formula  symmetry  system  functional  result  experiment
CaRuZnP2  P4/nmm  nonmagnetic calculation  r²SCAN  ρ 4.90 g/cm³; cohesive energy 4.14 eV per atom; density of states at the Fermi level 0.22 per eV per atom  -
cubic perovskite strontium titanium oxide  -  -  GGA-PBE  ρ 4.99 g/cm³; energy relative to competing phases -26 meV/atom; cohesive energy 6.39 eV per atom  density 5.13 g/cm³ (specific gravity)
BaSrTi2O6 (BST 50/50)  Cm  -  r²SCAN  ρ 5.55 g/cm³; energy relative to competing phases 2 meV/atom; cohesive energy 6.45 eV per atom  -
K3Sr2IrO6  C2/m  -  r²SCAN  ρ 4.99 g/cm³; energy relative to competing phases 35 meV/atom; cohesive energy 4.41 eV per atom  -
KTiCl3  C2/c  -  r2SCAN+U+rVV10  ρ 2.53 g/cm³; energy relative to competing phases -16 meV/atom  -
BHF2  P41212  -  r2SCAN+D4  ρ 1.65 g/cm³; energy relative to competing phases 51 meV/atom  -
LaNb3O6  Cm  -  r²SCAN  ρ 6.21 g/cm³; cohesive energy 7.00 eV per atom  -
LiVMoF6  R3  -  r2SCAN+U  ρ 3.93 g/cm³; energy relative to competing phases 41 meV/atom  -
Co3Ga  Fm-3m  -  r²SCAN  ρ 8.96 g/cm³; energy relative to competing phases 11 meV/atom; cohesive energy 4.34 eV per atom; density of states at the Fermi level 0.76 per eV per atom  -
CsAsO3  Cmc21  -  r²SCAN  ρ 3.89 g/cm³; energy relative to competing phases 7 meV/atom; cohesive energy 4.08 eV per atom  -
Cs2TiCl4  Cmcm  -  r²SCAN  ρ 3.31 g/cm³; energy relative to competing phases 23 meV/atom; cohesive energy 3.71 eV per atom  -
Ag17Te2  P-3  nonmagnetic calculation  r2SCAN+rVV10  ρ 9.36 g/cm³; cohesive energy 3.09 eV per atom; density of states at the Fermi level 0.228 per eV per atom  -
Be4UN4  I4/m  -  r²SCAN  ρ 7.20 g/cm³; energy relative to competing phases 114 meV/atom; cohesive energy 5.63 eV per atom  -
Sc4Ni3Ge4  C2/m  -  r²SCAN  ρ 6.06 g/cm³; energy relative to competing phases 63 meV/atom; cohesive energy 4.94 eV per atom; density of states at the Fermi level 0.53 per eV per atom  -
CaPt  Cmcm  -  GGA-PBE  ρ 8.36 g/cm³; cohesive energy 4.58 eV per atom; density of states at the Fermi level 0.18 per eV per atom  -
CaIr2P2  P3121  -  GGA-PBE  ρ 8.90 g/cm³; energy relative to competing phases -19 meV/atom; cohesive energy 5.61 eV per atom  -
Cs2MnCrCl6  I4/mmm  -  r2SCAN+U+rVV10  ρ 3.68 g/cm³; energy relative to competing phases 13 meV/atom  -
LuFe4Si2  P42/mnm  no spin  r²SCAN  ρ 8.57 g/cm³; cohesive energy 4.74 eV per atom; density of states at the Fermi level 1.48 per eV per atom  -
HoAl  Pbcm  -  r²SCAN  ρ 6.96 g/cm³; energy relative to competing phases -16 meV/atom; density of states at the Fermi level 0.57 per eV per atom  density 6.892 g/cm³ (X-ray density)
AgMn2O4  C2/c  -  r²SCAN  ρ 5.92 g/cm³; energy relative to competing phases 118 meV/atom; cohesive energy 4.56 eV per atom  -
SnBr2 (stannous bromide)  P21/m  -  r2SCAN+rVV10  ρ 4.50 g/cm³; cohesive energy 2.93 eV per atom  SnBr2 (Pnma): density 4.923 g/cm³, cohesive energy 2.71 eV per atom (heats of formation)
CrOs2Be  Fm-3m  -  r²SCAN  ρ 15.23 g/cm³; energy relative to competing phases 133 meV/atom; cohesive energy 5.88 eV per atom; density of states at the Fermi level 0.70 per eV per atom  -
Fe2O3(OH)  P1  -  r2SCAN+U  ρ 3.78 g/cm³; energy relative to competing phases 137 meV/atom; density of states at the Fermi level 0.17 per eV per atom  -
ordered Cs0.5Na0.5Sn  C2/c  -  GGA-PBE  ρ 3.72 g/cm³; energy relative to competing phases 21 meV/atom; cohesive energy 2.30 eV per atom  -